Calculated properties

Crystal & Space group & Functional & Result \\
\hline
HfTiAs & I4/mmm & DFT (r2SCAN) & electron occupation of the 5d subshell per hafnium atom 3.2; normalized first moment of the occupied Hf 5d projected density of states about E$_F$ -2.65 eV; electron occupation of the 3d subshell per titanium atom 3.1; normalized first moment of the occupied Ti 3d projected density of states about E$_F$ -1.51 eV; electron occupation of the 4s subshell per arsenic atom 1.4; normalized first moment of the occupied As 4s projected density of states about E$_F$ -12.41 eV \\
CsMnPO$_3$F$_3$ & P2$_1$ & r²SCAN+U & electron occupation of the 2p subshell per oxygen atom 5.1; band center ε_2p − E$_{VBM}$ of occupied O states -3.24 eV; electron occupation of the 2p subshell per fluorine atom 5.6; band center ε_2p − E$_{VBM}$ of occupied F states -3.89 eV \\
C14H13AgF6N5P & P-1 & r²SCAN+rVV10 & electron occupation of the 4d subshell per silver atom 9.8; band center ε_4d − E$_{VBM}$ of occupied Ag states -1.97 eV; electron occupation of the 2p subshell per carbon atom 2.7; band center ε_2p − E$_{VBM}$ of occupied C states -5.43 eV; electron occupation of the 3p subshell per phosphorus atom 0.8; band center ε_3p − E$_{VBM}$ of occupied P states -8.27 eV \\
AgTaP$_2$O$_6$(P$_2$O$_7$) & P2$_1$2$_1$2$_1$ & DFT (r2SCAN) & electron occupation of the 2p subshell per oxygen atom 4.8; band center ε_2p − E$_{VBM}$ of occupied O states -4.77 eV \\
LaRhPdSnAs & P4/nmm & DFT (r2SCAN) & electron occupation of the 4s subshell per arsenic atom 1.5; normalized first moment of the occupied As 4s projected density of states about E$_F$ -11.72 eV; electron occupation of the 4p subshell per arsenic atom 3.4; normalized first moment of the occupied As 4p projected density of states about E$_F$ -3.92 eV \\
BaAu$_2$GeSe$_2$S$_2$ & C2 & r²SCAN+rVV10 & electron occupation of the 5p subshell per barium atom 6.0; band center ε_5p − E$_{VBM}$ of occupied Ba states -13.49 eV; electron occupation of the 5d subshell per gold atom 9.6; band center ε_5d − E$_{VBM}$ of occupied Au states -3.65 eV; electron occupation of the 4s subshell per germanium atom 1.3; band center ε_4s − E$_{VBM}$ of occupied Ge states -10.61 eV \\
CaFeF$_6$ & P$\bar{1}$ & r²SCAN+U & electron occupation of the 3d subshell per iron atom 5.4; band center ε_3d − E$_{VBM}$ of occupied Fe states -5.88 eV; electron occupation of the 2p subshell per fluorine atom 5.6; band center ε_2p − E$_{VBM}$ of occupied F states -2.56 eV \\
Ti$_4$InC$_3$ & P6$_3$/mmc & DFT (r2SCAN) & electron occupation of the 3d subshell per titanium atom 2.8; normalized first moment of the occupied Ti 3d projected density of states about E$_F$ -2.81 eV; electron occupation of the 5s subshell per indium atom 1.2; normalized first moment of the occupied In 5s projected density of states about E$_F$ -5.49 eV; electron occupation of the 5p subshell per indium atom 2.3; normalized first moment of the occupied In 5p projected density of states about E$_F$ -2.90 eV \\
LaCoGe3 & I4mm & DFT (r2SCAN) & electron occupation of the 5d subshell per lanthanum atom 2.2; normalized first moment of the occupied La 5d projected density of states about E$_F$ -3.29 eV; electron occupation of the 4f subshell per lanthanum atom 0.2; normalized first moment of the occupied La 4f projected density of states about E$_F$ -1.77 eV; electron occupation of the 3d subshell per cobalt atom 8.0; normalized first moment of the occupied Co 3d projected density of states about E$_F$ -1.83 eV \\
Li$_2$MnGeBr$_6$ & R3 & r²SCAN+U+rVV10 & electron occupation of the 3d subshell per manganese atom 5.2; band center ε_3d − E$_{VBM}$ of occupied Mn states -3.60 eV; electron occupation of the 4s subshell per germanium atom 2.0; band center ε_4s − E$_{VBM}$ of occupied Ge states -6.13 eV; electron occupation of the 4p subshell per germanium atom 1.6; electron occupation of the 4p subshell per bromine atom 5.5 \\
Y$_2$RuGa$_3$ & P6$_3$/mmc & DFT (r2SCAN) & electron occupation of the 4d subshell per yttrium atom 2.0; normalized first moment of the occupied Y 4d projected density of states about E$_F$ -2.25 eV; electron occupation of the 4d subshell per ruthenium atom 7.4; normalized first moment of the occupied Ru 4d projected density of states about E$_F$ -1.98 eV; electron occupation of the 4s subshell per gallium atom 1.0; normalized first moment of the occupied Ga 4s projected density of states about E$_F$ -6.75 eV \\
C$_{14}$H$_{10}$CuI$_2$O$_5$ & P$\bar{1}$ & r²SCAN+rVV10 & electron occupation of the 3d subshell per copper atom 9.2; band center ε_3d − E$_{VBM}$ of occupied Cu states -2.11 eV; electron occupation of the 1s subshell per hydrogen atom 0.6; band center ε_1s − E$_{VBM}$ of occupied H states -5.98 eV; electron occupation of the 2p subshell per carbon atom 2.7; band center ε_2p − E$_{VBM}$ of occupied C states -4.87 eV \\